amorphous SiO₂ with a surface OH density of 4.1 nm⁻², band of the antisymmetric Si-O stretch of O bonded to two Si (the lower in wavenumber of 2 such; one mode per cell) at the reacting site after the step O-H* + O-SiMe2(NMe2)* → (O)2SiMe2* + HNMe2 (earlier: SiMe2(NMe2)2 binds at O-H and loses NMe2 as HNMe2), simulation cell of 1.5 nm²
functional: rev-vdW-DF2
remark: not checked against measurements; one small patch, and a learned potential made the glass; the product may have lower forms
IR intensity per cell with the field normal to the surface: 4.6 km/mol